[RPBE on rescaled r2SCAN geometries] Mo (Im-3m, No. 229), Ru-S complex formed by replacing two Mo atoms with one Ru and one S, 108-site supercell, pair separation 4.65 Å, ideal site separation 4.46 Å, 1 common host neighbor (remark: the same calculation in r2SCAN missed its lab check on indium's pairs in Cu and Ag): pair binding energy (positive when binding is favorable) = 0.026 eV
[PBEsol on rescaled r2SCAN geometries] Ru (P63/mmc), Cl-N pair (Cl off-centre on a vacant Ru site and interstitial N), 96-site supercell, 4.41 Å apart, sharing 1 host neighbour, Cl beside 4 Ru, N beside 5 Ru (remark: not checked against measurements; may include binding to the vacancy beside Cl; the interaction reaches far, so further shells and periodic images may matter; may not be converged with the k-mesh): pair binding energy (positive when binding is favorable) = 0.081 eV